First-principles data

## orthorhombic NbPt₂(110) surface [Immm], 9.1 Å film
r2SCAN+SOC results
electron work function: 4.83 eV